Relaxed structures from a DFT study of the reaction N-H* + SiH2(NEt2)2 → N-SiH2(NEt2)* + HNEt2 (first ligand exchange) on α-cristobalite SiO2(101) with 4.9 NH2 per nm²

They can include metastable forms, forms that only their symmetry keeps from distorting, and reference structures, such as a clean host or a free molecule. Many lattices were held, and may come from another functional. Learned potentials proposed many of the starting structures, and made any amorphous part.

A slab (8 C, 46 H, 10 N, 56 O and 33 Si atoms), relaxed in r2SCAN+rVV10 with the first 40 atoms held:
153
Lattice="12.8567 0 0 -2.0524 12.6918 0 0 0 27.5" pbc="T T F"
H 7.08 2.814 6
H 3.353 5.987 6
H -0.375 9.16 6
H 8.755 12.333 6
H 1.73 0.184 6.474
H 10.859 3.357 6.474
H 7.132 6.53 6.474
H 3.405 9.703 6.474
O 5.86 1.102 7.332
O 2.133 4.275 7.332
O 11.262 7.448 7.332
O 7.535 10.621 7.332
Si 6.589 2.542 7.355
Si 2.862 5.715 7.355
Si -0.866 8.888 7.355
Si 8.264 12.061 7.355
Si 2.254 0.295 7.843
O 9.267 0.518 7.773
Si 11.383 3.467 7.843
O 5.539 3.691 7.773
Si 7.656 6.64 7.843
O 1.812 6.864 7.773
Si 3.929 9.813 7.843
O 10.941 10.037 7.773
O 0 2.816 7.898
O 9.129 5.989 7.898
O 5.402 9.162 7.898
O 1.675 12.335 7.898
Si 5.232 0.017 8.345
O 2.383 1.84 8.29
Si 1.505 3.19 8.345
O 11.512 5.013 8.29
Si 10.634 6.363 8.345
O 7.785 8.186 8.29
Si 6.907 9.536 8.345
O 4.058 11.358 8.29
O 7.806 2.577 8.414
O 4.078 5.75 8.414
O 0.351 8.923 8.414
O 9.481 12.096 8.414
Si 9.105 1.72 8.848
O 10.409 2.675 8.867
Si 5.376 4.892 8.854
O 6.681 5.846 8.867
Si 1.65 8.065 8.854
O 2.955 9.02 8.868
Si 10.778 11.238 8.851
O -0.773 12.192 8.868
O 5.262 0.65 9.828
O 1.534 3.842 9.815
O 10.661 6.999 9.826
O 6.94 10.171 9.825
O 8.915 1.137 10.342
O 5.168 4.329 10.357
O 1.451 7.502 10.357
O 10.57 10.67 10.351
Si 4.655 0.424 11.301
O 0.152 2.19 11.311
Si 0.924 3.614 11.284
O 9.249 5.378 11.34
Si 10.05 6.783 11.299
O 5.559 8.522 11.335
Si 6.332 9.944 11.297
O 1.819 11.7 11.334
O 3.63 1.628 11.637
O -0.105 4.81 11.622
O 9.042 8.001 11.631
O 5.3 11.142 11.627
Si 9.47 1.337 11.848
Si 5.728 4.499 11.867
Si 2.003 7.674 11.87
Si -1.721 10.849 11.856
O 10.943 0.696 12.015
O 7.198 3.849 11.996
O 3.479 7.035 12.011
O -0.252 10.196 11.987
O 9.576 2.896 12.255
O 5.84 6.051 12.311
O 2.111 9.228 12.311
O -1.599 12.406 12.282
O 5.851 0.445 12.39
Si 12.475 1.099 12.382
O 2.131 3.649 12.356
Si 8.72 4.265 12.393
O 11.249 6.803 12.382
Si 5.004 7.437 12.403
O 7.526 9.984 12.386
Si 1.266 10.608 12.396
O 8.462 0.552 12.846
Si 3.42 2.761 12.784
Si -0.305 5.926 12.789
Si 8.834 9.114 12.796
Si 5.114 12.268 12.784
O 4.731 3.713 12.879
O 1.002 6.885 12.874
O 10.135 10.082 12.879
N -0.109 1.752 13.937
N 8.947 4.885 13.963
N 5.239 8.1 13.96
N 1.477 11.271 13.955
H -0.333 2.737 14.078
H 8.733 5.868 14.117
H 5.081 9.099 14.084
H 1.282 12.262 14.085
N 3.126 2.012 14.29
N -0.562 5.158 14.291
N 8.582 8.367 14.308
N 4.927 11.537 14.312
H 2.129 1.88 14.467
H 11.313 5.029 14.528
H 7.606 8.247 14.568
H 3.959 11.416 14.598
H 8.284 12.47 14.569
H 12.416 1.215 14.728
H 7.245 1.808 14.709
H 9.992 2.048 14.816
H 8.643 4.323 14.753
H 4.872 7.593 14.753
H 1.143 10.743 14.75
H 3.579 2.397 15.105
H -0.033 5.469 15.092
H 9.15 8.639 15.095
H 5.479 11.937 15.065
H 6.334 3.201 15.23
H 7.628 11.035 15.301
H 10.15 11.14 15.382
C 8.158 11.969 15.533
H 5.165 0.966 15.595
C 6.857 2.31 15.603
C 9.525 11.639 16.13
Si 9.482 1.858 16.19
C 5.874 1.385 16.314
N 9.366 0.139 16.368
N 8.005 2.697 16.428
H 10.042 12.547 16.462
H 6.411 4.955 16.624
H 6.407 0.556 16.788
H 8.099 5.464 16.762
H 9.446 10.98 17
H 5.305 1.907 17.09
H 10.411 2.484 17.181
H 6.871 10.203 17.245
H 5.33 11.06 17.179
C 7.291 4.932 17.273
C 7.708 3.504 17.606
C 6.28 10.993 17.716
C 7.017 12.325 17.709
H 8.453 0.387 18.216
H 6.921 3.027 18.209
H 8.604 3.529 18.233
H 7.045 5.48 18.187
H 7.936 12.229 18.311
H 6.071 10.684 18.744

A slab (8 C, 46 H, 10 N, 56 O and 33 Si atoms), relaxed in r2SCAN+rVV10 with the first 40 atoms held:
153
Lattice="12.8567 0 0 -2.0524 12.6918 0 0 0 27.5" pbc="T T F"
H 7.08 2.814 6
H 3.353 5.987 6
H -0.375 9.16 6
H 8.755 12.333 6
H 1.73 0.184 6.474
H 10.859 3.357 6.474
H 7.132 6.53 6.474
H 3.405 9.703 6.474
O 5.86 1.102 7.332
O 2.133 4.275 7.332
O 11.262 7.448 7.332
O 7.535 10.621 7.332
Si 6.589 2.542 7.355
Si 2.862 5.715 7.355
Si -0.866 8.888 7.355
Si 8.264 12.061 7.355
Si 2.254 0.295 7.843
O 9.267 0.518 7.773
Si 11.383 3.467 7.843
O 5.539 3.691 7.773
Si 7.656 6.64 7.843
O 1.812 6.864 7.773
Si 3.929 9.813 7.843
O 10.941 10.037 7.773
O 0 2.816 7.898
O 9.129 5.989 7.898
O 5.402 9.162 7.898
O 1.675 12.335 7.898
Si 5.232 0.017 8.345
O 2.383 1.84 8.29
Si 1.505 3.19 8.345
O 11.512 5.013 8.29
Si 10.634 6.363 8.345
O 7.785 8.186 8.29
Si 6.907 9.536 8.345
O 4.058 11.358 8.29
O 7.806 2.577 8.414
O 4.078 5.75 8.414
O 0.351 8.923 8.414
O 9.481 12.096 8.414
Si 9.104 1.72 8.85
O 10.409 2.673 8.867
Si 5.376 4.892 8.853
O 6.681 5.846 8.867
Si 1.65 8.066 8.853
O 2.955 9.019 8.868
Si 10.778 11.238 8.852
O -0.773 12.192 8.868
O 5.268 0.648 9.829
O 1.532 3.84 9.816
O 10.669 7.006 9.821
O 6.941 10.166 9.827
O 8.901 1.15 10.349
O 5.168 4.326 10.355
O 1.449 7.501 10.356
O 10.572 10.671 10.352
Si 4.66 0.421 11.302
O 0.162 2.178 11.317
Si 0.924 3.607 11.286
O 9.268 5.354 11.303
Si 10.051 6.771 11.288
O 5.551 8.519 11.338
Si 6.332 9.937 11.298
O 1.825 11.697 11.333
O 3.637 1.626 11.635
O -0.108 4.8 11.626
O 9.03 7.977 11.626
O 5.304 11.14 11.624
Si 9.463 1.336 11.854
Si 5.729 4.496 11.865
Si 2 7.671 11.869
Si -1.724 10.844 11.861
O 10.936 0.692 11.992
O 7.201 3.851 11.995
O 3.474 7.029 12.009
O -0.251 10.2 11.99
O 9.566 2.888 12.291
O 5.837 6.047 12.31
O 2.11 9.225 12.312
O -1.613 12.398 12.298
O 5.855 0.44 12.394
Si 12.461 1.094 12.383
O 2.132 3.646 12.356
Si 8.725 4.274 12.385
O 11.244 6.793 12.378
Si 4.999 7.431 12.404
O 7.526 9.97 12.387
Si 1.269 10.607 12.395
Si 3.419 2.757 12.783
Si -0.309 5.92 12.79
Si 8.832 9.094 12.791
Si 5.116 12.259 12.785
O 8.469 0.537 12.857
O 4.731 3.709 12.878
O 0.997 6.881 12.87
O 10.138 10.056 12.873
N -0.161 1.757 13.94
N 8.952 4.948 13.93
H 8.789 5.947 14.041
N 5.233 8.085 13.964
N 1.486 11.273 13.955
H -0.362 2.749 14.06
H 5.062 9.081 14.097
H 1.279 12.263 14.076
N 3.114 2.007 14.285
N -0.565 5.159 14.295
N 8.58 8.333 14.297
N 4.908 11.507 14.304
H 2.119 1.895 14.477
H 11.311 5.033 14.536
H 7.601 8.237 14.557
H 3.937 11.389 14.581
H 12.299 1.243 14.717
H 8.58 4.438 14.728
H 1.132 10.75 14.745
H 8.111 12.474 14.714
H 7.491 1.663 14.839
H 6.346 2.977 14.753
H 4.885 7.563 14.757
H 3.601 2.341 15.103
H -0.029 5.464 15.093
H 9.143 8.617 15.085
H 5.466 11.848 15.076
H 10.1 2.445 15.293
H 9.365 11.394 15.338
H 5.256 0.87 15.506
C 6.861 2.312 15.457
C 8.424 11.898 15.589
H 6.871 5.63 15.687
H 7.666 11.129 15.762
H 5.429 4.638 15.907
C 5.845 1.463 16.21
N 7.749 3.085 16.331
C 6.271 5.1 16.432
H 11.483 0.792 16.643
Si 9.341 2.496 16.568
C 10.638 0.105 16.807
H 5.155 2.081 16.795
H 6.346 0.782 16.903
N 9.428 0.868 17.138
H 5.862 5.833 17.133
C 7.102 4.07 17.193
H 9.972 3.489 17.491
H 5.425 11.652 17.562
H 8.876 12.203 17.683
H 7.888 4.582 17.756
H 6.457 3.578 17.939
H 6.943 11.026 18.214
C 8.777 0.49 18.386
C 6.155 11.769 18.367
H 7.967 1.206 18.572
H 9.474 0.584 19.237
H 5.663 11.539 19.317

A slab (8 C, 46 H, 10 N, 56 O and 33 Si atoms), relaxed in r2SCAN+rVV10 with the first 40 atoms held:
153
Lattice="12.8567 0 0 -2.0524 12.6918 0 0 0 27.5" pbc="T T F"
H 7.08 2.814 6
H 3.353 5.987 6
H -0.375 9.16 6
H 8.755 12.333 6
H 1.73 0.184 6.474
H 10.859 3.357 6.474
H 7.132 6.53 6.474
H 3.405 9.703 6.474
O 5.86 1.102 7.332
O 2.133 4.275 7.332
O 11.262 7.448 7.332
O 7.535 10.621 7.332
Si 6.589 2.542 7.355
Si 2.862 5.715 7.355
Si -0.866 8.888 7.355
Si 8.264 12.061 7.355
Si 2.254 0.295 7.843
O 9.267 0.518 7.773
Si 11.383 3.467 7.843
O 5.539 3.691 7.773
Si 7.656 6.64 7.843
O 1.812 6.864 7.773
Si 3.929 9.813 7.843
O 10.941 10.037 7.773
O 0 2.816 7.898
O 9.129 5.989 7.898
O 5.402 9.162 7.898
O 1.675 12.335 7.898
Si 5.232 0.017 8.345
O 2.383 1.84 8.29
Si 1.505 3.19 8.345
O 11.512 5.013 8.29
Si 10.634 6.363 8.345
O 7.785 8.186 8.29
Si 6.907 9.536 8.345
O 4.058 11.358 8.29
O 7.806 2.577 8.414
O 4.078 5.75 8.414
O 0.351 8.923 8.414
O 9.481 12.096 8.414
Si 9.104 1.721 8.851
O 10.41 2.673 8.867
Si 5.376 4.892 8.853
O 6.681 5.846 8.867
Si 1.65 8.065 8.853
O 2.955 9.02 8.867
Si 10.778 11.238 8.852
O -0.773 12.192 8.867
O 5.267 0.65 9.828
O 1.533 3.834 9.819
O 10.664 7.007 9.822
O 6.952 10.165 9.825
O 8.895 1.159 10.353
O 5.168 4.327 10.356
O 1.448 7.5 10.355
O 10.572 10.674 10.353
Si 4.654 0.426 11.298
O 0.15 2.189 11.33
Si 0.922 3.611 11.29
O 9.27 5.352 11.304
Si 10.049 6.773 11.29
O 5.544 8.525 11.329
Si 6.33 9.939 11.29
O 1.812 11.706 11.329
O 3.638 1.637 11.632
O -0.103 4.812 11.623
O 9.027 7.977 11.634
O 5.306 11.152 11.591
Si 9.453 1.336 11.861
Si 5.728 4.502 11.865
Si 1.999 7.677 11.867
Si -1.73 10.851 11.863
O 10.926 0.692 11.995
O 7.2 3.859 11.999
O 3.471 7.034 12.011
O -0.258 10.207 12
O 9.556 2.885 12.313
O 5.834 6.054 12.308
O 2.108 9.233 12.3
O -1.62 12.406 12.299
O 5.848 0.437 12.392
Si 12.449 1.098 12.39
O 2.129 3.646 12.364
Si 8.724 4.278 12.392
O 11.242 6.798 12.38
Si 4.996 7.439 12.4
O 7.516 9.97 12.387
Si 1.265 10.614 12.393
Si 3.421 2.761 12.786
Si -0.308 5.928 12.789
Si 8.825 9.1 12.794
Si 5.109 12.251 12.77
O 8.456 0.534 12.863
O 4.733 3.714 12.882
O 0.995 6.894 12.872
O 10.128 10.066 12.873
N 8.956 4.967 13.928
N -0.187 1.755 13.952
H 8.784 5.966 14.029
N 5.236 8.1 13.955
N 1.495 11.274 13.952
H -0.381 2.748 14.078
H 5.071 9.098 14.082
H 1.295 12.265 14.079
N 3.123 2.003 14.286
N -0.557 5.166 14.294
N 8.575 8.352 14.306
N 4.887 11.452 14.264
H 2.131 1.893 14.488
H 11.322 5.042 14.547
H 3.909 11.344 14.523
H 7.599 8.251 14.571
H 12.28 1.235 14.728
H 8.62 4.475 14.75
H 1.147 10.75 14.743
H 6.508 3.201 14.799
H 4.895 7.584 14.754
H 7.791 2.014 14.874
H 7.795 12.642 14.987
H 3.622 2.327 15.101
H -0.008 5.462 15.086
H 9.147 8.629 15.089
H 5.428 11.782 15.05
H 5.52 1 15.205
H 6.116 5.286 15.445
C 7.032 2.521 15.484
H 9.083 11.555 15.526
H 10.31 3.048 15.948
C 8.202 12.117 15.857
C 6.051 1.488 16.025
H 7.501 6.084 16.197
H 7.46 11.386 16.193
C 6.584 5.525 16.405
N 7.712 3.29 16.53
H 6.573 0.722 16.604
H 11.394 1.09 16.614
H 5.306 1.949 16.682
C 10.613 0.407 16.967
Si 9.299 2.861 17.024
H 5.903 6.181 16.958
C 6.881 4.271 17.222
N 9.483 1.204 17.434
H 5.932 3.805 17.525
H 9.007 12.56 17.814
H 9.567 3.809 18.146
H 7.39 4.557 18.148
H 6.353 12.259 18.188
C 8.666 0.596 18.477
H 7.717 1.144 18.527
H 10.255 0.039 19.861
C 9.316 0.597 19.858
H 9.53 1.621 20.178
H 8.654 0.136 20.597

A slab (8 C, 46 H, 10 N, 56 O and 33 Si atoms), relaxed in r2SCAN+rVV10 with the first 40 atoms held:
153
Lattice="12.8567 0 0 -2.0524 12.6918 0 0 0 27.5" pbc="T T F"
H 7.08 2.814 6
H 3.353 5.987 6
H -0.375 9.16 6
H 8.755 12.333 6
H 1.73 0.184 6.474
H 10.859 3.357 6.474
H 7.132 6.53 6.474
H 3.405 9.703 6.474
O 5.86 1.102 7.332
O 2.133 4.275 7.332
O 11.262 7.448 7.332
O 7.535 10.621 7.332
Si 6.589 2.542 7.355
Si 2.862 5.715 7.355
Si -0.866 8.888 7.355
Si 8.264 12.061 7.355
Si 2.254 0.294 7.843
O 9.266 0.518 7.774
Si 11.383 3.467 7.843
O 5.539 3.691 7.774
Si 7.656 6.64 7.843
O 1.812 6.864 7.774
Si 3.929 9.813 7.843
O 10.942 10.037 7.774
O 0 2.816 7.898
O 9.129 5.989 7.898
O 5.402 9.162 7.898
O 1.675 12.335 7.898
Si 5.232 0.017 8.345
O 2.383 1.84 8.29
Si 1.505 3.19 8.345
O 11.512 5.013 8.29
Si 10.634 6.363 8.345
O 7.785 8.186 8.29
Si 6.907 9.536 8.345
O 4.058 11.358 8.29
O 7.806 2.577 8.414
O 4.078 5.75 8.414
O 0.351 8.923 8.414
O 9.48 12.096 8.414
Si 9.105 1.719 8.85
O 10.409 2.674 8.868
Si 5.375 4.893 8.853
O 6.681 5.846 8.868
Si 1.649 8.066 8.853
O 2.955 9.02 8.868
Si 10.778 11.238 8.853
O -0.773 12.192 8.868
O 5.254 0.658 9.824
O 1.536 3.83 9.822
O 10.667 7.01 9.82
O 6.948 10.166 9.826
O 8.916 1.132 10.345
O 5.162 4.331 10.355
O 1.446 7.504 10.355
O 10.571 10.674 10.355
Si 4.638 0.441 11.294
O 0.138 2.2 11.338
Si 0.92 3.618 11.293
O 9.233 5.392 11.306
Si 10.042 6.794 11.287
O 5.533 8.546 11.341
Si 6.323 9.957 11.293
O 1.805 11.715 11.333
O 3.619 1.645 11.634
O -0.099 4.828 11.613
O 9.036 8.015 11.617
O 5.307 11.177 11.592
Si 9.459 1.347 11.853
Si 5.72 4.511 11.865
Si 1.993 7.685 11.868
Si -1.731 10.86 11.864
O 10.928 0.708 12.047
O 7.189 3.863 11.998
O 3.466 7.041 12.014
O -0.262 10.209 12.007
O 9.559 2.914 12.231
O 5.833 6.067 12.297
O 2.107 9.242 12.3
O -1.612 12.416 12.287
O 5.838 0.466 12.379
Si 12.463 1.109 12.411
O 2.117 3.649 12.379
Si 8.713 4.289 12.374
O 11.232 6.801 12.382
Si 4.991 7.447 12.401
O 7.509 9.989 12.394
Si 1.261 10.621 12.397
Si 3.417 2.77 12.793
Si -0.312 5.937 12.785
Si 8.824 9.121 12.789
Si 5.095 12.282 12.763
O 8.445 0.564 12.855
O 4.722 3.73 12.88
O 0.987 6.907 12.873
O 10.121 10.091 12.881
N 8.955 4.943 13.927
N -0.122 1.755 13.969
N 5.227 8.099 13.964
N 1.491 11.28 13.957
H -0.288 2.757 14.076
H 8.776 5.937 14.056
H 5.032 9.092 14.088
H 1.302 12.274 14.082
N 3.161 2.015 14.303
N -0.559 5.167 14.286
N 8.575 8.354 14.292
N 4.839 11.502 14.258
H 2.175 1.875 14.52
H 11.323 5.045 14.546
H 3.858 11.402 14.509
H 9.944 2.27 14.614
H 7.601 8.224 14.552
H 8.663 4.415 14.744
H 1.128 10.762 14.746
H 12.312 1.274 14.756
H 7.563 1.823 14.803
H 4.865 7.577 14.751
H 7.709 12.575 14.868
H 3.657 2.378 15.104
H 0.005 5.435 15.078
H 9.145 8.613 15.083
H 5.396 11.758 15.058
H 6.589 3.206 15.236
H 9.192 11.842 15.432
C 7.163 2.371 15.663
H 5.483 1.021 15.777
H 7.19 10.395 15.828
C 8.242 12.28 15.778
Si 9.898 2.319 16.082
C 6.221 1.467 16.45
N 8.302 2.875 16.435
C 7.451 11.205 16.516
N 10.54 0.796 16.567
H 7.636 5.533 16.646
H 10.782 3.326 16.727
H 6.774 0.657 16.937
H 6.529 11.616 16.941
H 6.156 4.616 16.952
H 0.372 0.57 17.05
H 5.685 2.016 17.229
H 8.023 10.772 17.341
H 10.486 11.652 17.297
C 7.136 4.873 17.362
C 7.976 3.631 17.638
C 10.541 12.663 17.71
C 11.212 0.602 17.845
H 8.92 3.932 18.105
H 11.311 1.583 18.321
H 6.97 5.431 18.287
H 7.455 3 18.375
H 8.547 12.684 18.527
H -1.831 12.594 18.687

A slab (24 H, 8 N, 56 O and 32 Si atoms), relaxed in r2SCAN+rVV10 with the first 40 atoms held:
120
Lattice="12.8567 0 0 -2.0524 12.6918 0 0 0 27.5" pbc="T T F"
H 7.08 2.814 6
H 3.353 5.987 6
H -0.375 9.16 6
H 8.755 12.333 6
H 1.73 0.184 6.474
H 10.859 3.357 6.474
H 7.132 6.53 6.474
H 3.405 9.703 6.474
O 5.86 1.102 7.332
O 2.133 4.275 7.332
O 11.262 7.448 7.332
O 7.535 10.621 7.332
Si 6.589 2.542 7.355
Si 2.862 5.715 7.355
Si -0.866 8.888 7.355
Si 8.264 12.061 7.355
Si 2.254 0.294 7.843
O 9.266 0.518 7.774
Si 11.383 3.467 7.843
O 5.539 3.691 7.774
Si 7.656 6.64 7.843
O 1.812 6.864 7.774
Si 3.929 9.813 7.843
O 10.942 10.037 7.774
O 0 2.816 7.898
O 9.129 5.989 7.898
O 5.402 9.162 7.898
O 1.675 12.335 7.898
Si 5.232 0.017 8.345
O 2.383 1.84 8.29
Si 1.505 3.19 8.345
O 11.512 5.013 8.29
Si 10.634 6.363 8.345
O 7.785 8.186 8.29
Si 6.907 9.536 8.345
O 4.058 11.358 8.29
O 7.806 2.577 8.414
O 4.078 5.75 8.414
O 0.351 8.923 8.414
O 9.48 12.096 8.414
Si 9.103 1.719 8.853
O 10.409 2.672 8.868
Si 5.376 4.892 8.852
O 6.681 5.846 8.868
Si 1.649 8.066 8.853
O 2.955 9.019 8.868
Si 10.778 11.239 8.853
O -0.773 12.192 8.868
O 5.266 0.656 9.824
O 1.54 3.829 9.823
O 10.672 7.001 9.823
O 6.942 10.173 9.824
O 8.896 1.153 10.354
O 5.169 4.326 10.353
O 1.443 7.5 10.353
O 10.572 10.672 10.353
Si 4.663 0.426 11.297
O 0.158 2.178 11.325
Si 0.934 3.598 11.295
O 9.285 5.35 11.323
Si 10.064 6.769 11.294
O 5.555 8.526 11.327
Si 6.337 9.942 11.297
O 1.833 11.699 11.33
O 3.638 1.627 11.637
O -0.09 4.8 11.633
O 9.041 7.972 11.631
O 5.315 11.146 11.635
Si 9.461 1.326 11.861
Si 5.735 4.499 11.859
Si 2.008 7.672 11.861
Si -1.72 10.844 11.861
O 10.935 0.683 11.982
O 7.208 3.854 11.982
O 3.481 7.028 11.985
O -0.245 10.202 11.983
O 9.572 2.88 12.3
O 5.847 6.052 12.297
O 2.119 9.226 12.3
O -1.611 12.398 12.301
O 5.863 0.454 12.379
Si 12.456 1.088 12.386
O 2.132 3.626 12.379
Si 8.729 4.262 12.386
O 11.26 6.794 12.382
Si 5.003 7.434 12.388
O 7.534 9.964 12.383
Si 1.275 10.607 12.388
Si 3.436 2.753 12.792
Si -0.291 5.923 12.792
Si 8.84 9.092 12.792
Si 5.113 12.27 12.792
O 8.471 0.537 12.875
O 4.742 3.712 12.873
O 1.014 6.884 12.873
O 10.145 10.053 12.873
N -0.184 1.75 13.946
N 8.945 4.926 13.944
N 5.223 8.09 13.95
N 1.491 11.266 13.95
H -0.371 2.744 14.068
H 8.764 5.922 14.064
H 5.044 9.084 14.078
H 1.307 12.26 14.074
N 3.174 2.007 14.304
N -0.549 5.171 14.302
N 8.587 8.336 14.3
N 4.857 11.517 14.302
H 3.875 11.4 14.541
H 2.193 1.902 14.553
H 11.329 5.07 14.558
H 7.61 8.236 14.561
H 12.302 1.233 14.732
H 8.576 4.413 14.733
H 4.86 7.569 14.737
H 1.119 10.748 14.735
H 3.724 2.306 15.095
H 0.011 5.458 15.09
H 9.151 8.62 15.087
H 5.387 11.842 15.097

A slab (4 C, 35 H, 9 N, 56 O and 33 Si atoms), relaxed in r2SCAN+rVV10 with the first 40 atoms held:
137
Lattice="12.8567 0 0 -2.0524 12.6918 0 0 0 27.5" pbc="T T F"
H 7.08 2.814 6
H 3.353 5.987 6
H -0.375 9.16 6
H 8.755 12.333 6
H 1.73 0.184 6.474
H 10.859 3.357 6.474
H 7.132 6.53 6.474
H 3.405 9.703 6.474
O 5.86 1.102 7.332
O 2.133 4.275 7.332
O 11.262 7.448 7.332
O 7.535 10.621 7.332
Si 6.589 2.542 7.355
Si 2.862 5.715 7.355
Si -0.866 8.888 7.355
Si 8.264 12.061 7.355
Si 2.254 0.295 7.843
O 9.267 0.518 7.773
Si 11.383 3.467 7.843
O 5.539 3.691 7.773
Si 7.656 6.64 7.843
O 1.812 6.864 7.773
Si 3.929 9.813 7.843
O 10.941 10.037 7.773
O 0 2.816 7.898
O 9.129 5.989 7.898
O 5.402 9.162 7.898
O 1.675 12.335 7.898
Si 5.232 0.017 8.345
O 2.383 1.84 8.29
Si 1.505 3.19 8.345
O 11.512 5.013 8.29
Si 10.634 6.363 8.345
O 7.785 8.186 8.29
Si 6.907 9.536 8.345
O 4.058 11.358 8.29
O 7.806 2.577 8.414
O 4.078 5.75 8.414
O 0.351 8.923 8.414
O 9.481 12.096 8.414
Si 1.65 8.067 8.849
Si 9.103 1.719 8.852
O 10.409 2.672 8.868
Si 5.377 4.893 8.851
O 6.682 5.846 8.867
O 2.955 9.02 8.868
Si 10.778 11.238 8.853
O -0.773 12.192 8.868
O 5.269 0.651 9.826
O 1.534 3.823 9.827
O 10.675 6.987 9.831
O 6.947 10.174 9.823
O 8.892 1.148 10.35
O 1.441 7.499 10.346
O 5.168 4.331 10.352
O 10.572 10.672 10.354
Si 4.656 0.423 11.296
O 0.144 2.171 11.326
Si 0.922 3.59 11.296
O 9.256 5.345 11.314
Si 10.052 6.755 11.297
O 5.552 8.52 11.309
Si 6.333 9.937 11.291
O 1.817 11.701 11.325
O 3.638 1.631 11.627
O -0.096 4.795 11.641
O 9.037 7.967 11.624
O 5.31 11.142 11.623
Si 9.455 1.321 11.857
Si 5.724 4.504 11.862
Si 2.005 7.675 11.851
Si -1.728 10.84 11.865
O 10.926 0.674 11.984
O 7.193 3.854 11.997
O 3.476 7.026 11.978
O -0.253 10.197 11.993
O 9.565 2.877 12.289
O 5.838 6.057 12.308
O 2.118 9.229 12.29
O -1.62 12.393 12.309
O 5.849 0.439 12.388
Si 12.445 1.083 12.392
O 2.113 3.612 12.388
Si 8.719 4.255 12.388
O 11.233 6.762 12.404
Si 4.994 7.441 12.382
O 7.524 9.954 12.385
Si 1.269 10.607 12.388
Si 3.423 2.746 12.79
Si -0.294 5.922 12.797
Si 8.831 9.081 12.79
Si 5.106 12.259 12.786
O 8.459 0.534 12.869
O 4.72 3.718 12.864
O 1.004 6.893 12.856
O 10.134 10.045 12.872
N 5.205 8.125 13.93
N 1.494 11.266 13.949
N -0.203 1.749 13.95
N 8.904 4.882 13.965
H 8.757 5.891 14.05
H 5.035 9.124 14.037
H -0.41 2.74 14.066
H 1.291 12.257 14.069
N 3.161 1.994 14.296
N -0.502 5.198 14.326
N 8.572 8.311 14.292
N 4.859 11.495 14.291
H 2.186 1.907 14.568
H 7.592 8.232 14.552
H 3.883 11.384 14.55
H 12.273 1.234 14.733
H 6.016 2.73 14.732
H 11.415 5.212 14.701
H 4.841 7.623 14.729
H 1.126 10.746 14.735
H 7.449 1.774 15.019
H 0.179 5.389 15.046
H 3.759 2.195 15.083
H 6.037 5.691 15.109
H 9.137 8.588 15.082
H 5.422 11.771 15.082
H 9.681 2.777 15.232
C 6.699 2.393 15.525
Si 8.898 4.013 15.461
H 4.808 4.503 15.532
H 5.482 0.686 16.016
C 5.54 5.198 15.95
N 7.401 3.523 16.138
C 5.942 1.535 16.529
H 9.53 4.918 16.458
H 4.994 5.95 16.53
C 6.565 4.493 16.836
H 5.143 2.093 17.028
H 6.613 1.157 17.306
H 7.23 5.239 17.285
H 6.053 4.004 17.675
